Simulation summary

Calculations on CdI2-type cobalt dioxide with LDA yield a magnetization M of 0.24 μB/atom.
Calculations on trigonal ordered SnS1.5Se0.5 (P3m1, No. 156) with PBE+D3(BJ) yield a length of lattice vector a of 3.711 Å and a length of lattice vector c of 11.71 Å.